Ti4FeZn intermetallic in P4/mmm, No. 123, (110) face, 10.4 Å film by DFT-PBEsol => density of states within about 0.2 eV of the Fermi energy 1.054 states/eV per atom
SrCo2PAs in I4mm, No. 107 by DFT-r2SCAN => density of states within about 0.2 eV of the Fermi energy 0.575 states/eV per atom, spin polarisation near the Fermi level 31.64 %, maximum spin magnetic moment on a single atom 0.480 Bohr magnetons